First-principles data

| crystal | system | method | remark | result |
|---|---|---|---|---|
| bare copper(111) | RuO4 adsorbed on a full inhibitor layer of benzenethiol (bound by PhSH → C6H5S* + ½ H2; 5.4 per nm²), less one molecule per cell,, 1.48 nm² surface unit cell | transition-state theory on optB88-vdW//r²SCAN+rVV10 | not checked against measurements; it binds more strongly between the inhibitors; the adsorbed precursor is ionized, so this holds only at about one per cell; with estimated vibrations | Ea(molecular desorption, 250 °C) in the Arrhenius rate law 0.73 eV; log10 of the rate coefficient for molecular desorption in s⁻¹ at 150 °C 6.7; log10 of the rate coefficient for molecular desorption in s⁻¹ at 250 °C 8.4; log10 of the rate coefficient for molecular desorption in s⁻¹ at 350 °C 9.5 |
| bare ruthenium(0001) | pentakis(dimethylamido)tantalum adsorbed on a full inhibitor layer of aniline (bound by aniline → C6H6N* + ½ H2; 1.9 per nm²), 1.57 nm² surface unit cell | transition-state theory on rev-vdW-DF2//r²SCAN+rVV10 | not checked against measurements; with estimated vibrations | Ea(molecular desorption, 250 °C) in the Arrhenius rate law 0.80 eV; log10 of the rate coefficient for molecular desorption in s⁻¹ at 150 °C 10.1; log10 of the rate coefficient for molecular desorption in s⁻¹ at 250 °C 11.9 |
| amorphous SiO2 with 4.1 OH per nm² | bis(cyclopentadienyl)cobalt adsorbed on a full inhibitor layer of acetic acid (bound by AcOH + OH* → C2H3O2* + H2O; 3.4 per nm²), less one molecule per cell,, 1.45 nm² cell | transition-state theory on r²SCAN+rVV10 | not checked against measurements; one patch of a glass that a learned potential made; the slab has a lower form; with estimated vibrations | Ea(molecular desorption, 250 °C) in the Arrhenius rate law 0.50 eV; lg(A/s⁻¹) for desorption of the undissociated molecule, T = 250 °C 16.2; log10 of the rate coefficient for molecular desorption in s⁻¹ at 150 °C 10.2; log10 of the rate coefficient for molecular desorption in s⁻¹ at 250 °C 11.4; log10 of the rate coefficient for molecular desorption in s⁻¹ at 350 °C 12.1 |
| β-Si3N4(0001) with 6.0 OH and 6.0 NH per nm² | HfCl4 adsorbed, 1.50 nm² cell | transition-state theory on rev-vdW-DF2//r²SCAN+rVV10 | not checked against measurements; includes a surface proton's move; the slab has a lower form | Ea(molecular desorption, 250 °C) in the Arrhenius rate law 1.14 eV; log10 of the rate coefficient for molecular desorption in s⁻¹ at 150 °C 3.7; log10 of the rate coefficient for molecular desorption in s⁻¹ at 250 °C 6.3; log10 of the rate coefficient for molecular desorption in s⁻¹ at 350 °C 8.0; log10 of the rate coefficient for molecular desorption in s⁻¹ at 450 °C 9.3 |
| bare TiN(100) | butanal adsorbed, 1.16 nm² cell | transition-state theory on r²SCAN+rVV10 | not checked against measurements | Ea(molecular desorption, 250 °C) in the Arrhenius rate law 1.53 eV; lg(A/s⁻¹) for desorption of the undissociated molecule, T = 250 °C 18.6; log10 of the rate coefficient for molecular desorption in s⁻¹ at 150 °C 0.4; log10 of the rate coefficient for molecular desorption in s⁻¹ at 250 °C 3.9; log10 of the rate coefficient for molecular desorption in s⁻¹ at 350 °C 6.2; log10 of the rate coefficient for molecular desorption in s⁻¹ at 450 °C 7.9 |
| amorphous HfO₂ with 6.7 OH/nm² | tetrakis(tert-butoxo)hafnium adsorbed on a full inhibitor layer of butanethiol (bound by BuSH + OH* → C4H9S* + H2O; 3.3 per nm²), 1.19 nm² surface unit cell | transition-state theory on rev-vdW-DF2//r²SCAN+rVV10 | not checked against measurements; crowded by its periodic images; one patch of a glass that a learned potential made; with estimated vibrations | Ea(molecular desorption, 250 °C) in the Arrhenius rate law 0.84 eV; log10 of the rate coefficient for molecular desorption in s⁻¹ at 150 °C 10.9; log10 of the rate coefficient for molecular desorption in s⁻¹ at 250 °C 12.8 |
| clean C54-TiSi₂(001) surface | tricarbonyl(trimethylenemethane)ruthenium adsorbed on a full inhibitor layer of acetylacetone (enol) (bound by Hacac → C5H7O2* + H*; 2.6 per nm²), less one molecule per cell,, 1.57 nm² surface unit cell | transition-state theory on optB88-vdW//r²SCAN+rVV10 | not checked against measurements; the slab has a lower form; with estimated vibrations | Ea(molecular desorption, 250 °C) in the Arrhenius rate law 1.56 eV; log10 of the rate coefficient for molecular desorption in s⁻¹ at 150 °C 0.6; log10 of the rate coefficient for molecular desorption in s⁻¹ at 250 °C 4.2; log10 of the rate coefficient for molecular desorption in s⁻¹ at 350 °C 6.6 |
| amorphous Al₂O₃ with 7.2 OH/nm² | MoF6 adsorbed on a full inhibitor layer of ethanol (bound by EtOH + OH* → C2H5O* + H2O; 5.4 per nm²), less one molecule per cell,, 1.11 nm² surface unit cell | transition-state theory on optB88-vdW//r²SCAN+rVV10 | not checked against measurements; one patch of a glass that a learned potential made; the slab has a lower form; with estimated vibrations | Ea(molecular desorption, 400 °C) in the Arrhenius rate law 0.87 eV; log10 of the rate coefficient for molecular desorption in s⁻¹ at 250 °C 9.9; log10 of the rate coefficient for molecular desorption in s⁻¹ at 400 °C 11.7; log10 of the rate coefficient for molecular desorption in s⁻¹ at 550 °C 12.9 |
| bare tungsten(110) | hexafluoroacetylacetone (enol) adsorbed, 1.13 nm² surface unit cell | transition-state theory on rev-vdW-DF2//r²SCAN+rVV10 | this method missed its lab check on desorption | Ea(molecular desorption, 250 °C) in the Arrhenius rate law 3.18 eV; log10 of the rate coefficient for molecular desorption in s⁻¹ at 150 °C -17.8; log10 of the rate coefficient for molecular desorption in s⁻¹ at 250 °C -10.5; log10 of the rate coefficient for molecular desorption in s⁻¹ at 350 °C -5.6; log10 of the rate coefficient for molecular desorption in s⁻¹ at 450 °C -2.1 |
| amorphous Ta₂O₅ with 4.7 OH/nm² | MoO2Cl2 adsorbed on a full inhibitor layer of butanethiol (bound by BuSH + OH* → C4H9S* + H2O; 3.1 per nm²), less one molecule per cell,, 1.27 nm² surface unit cell | transition-state theory on rev-vdW-DF2//r²SCAN+rVV10 | not checked against measurements; one patch of a glass that a learned potential made; the slab has a lower form; with estimated vibrations | Ea(molecular desorption, 400 °C) in the Arrhenius rate law 0.72 eV; log10 of the rate coefficient for molecular desorption in s⁻¹ at 250 °C 10.6; log10 of the rate coefficient for molecular desorption in s⁻¹ at 400 °C 12.1; log10 of the rate coefficient for molecular desorption in s⁻¹ at 550 °C 13.1 |
| bare Mo(110) | HfCl4 adsorbed on a full inhibitor layer of trimethoxy(propyl)silane (bound by Si(nPr)(OMe)3 → SiC5H13O2* + CH2O* + ½ H2; 2.0 per nm²), less one molecule per cell,, 1.54 nm² cell | transition-state theory on optB88-vdW//r²SCAN+rVV10 | not checked against measurements; it binds more strongly between the inhibitors; with estimated vibrations | Ea(molecular desorption, 250 °C) in the Arrhenius rate law 2.32 eV; log10 of the rate coefficient for molecular desorption in s⁻¹ at 150 °C -10.5; log10 of the rate coefficient for molecular desorption in s⁻¹ at 250 °C -5.2; log10 of the rate coefficient for molecular desorption in s⁻¹ at 350 °C -1.7 |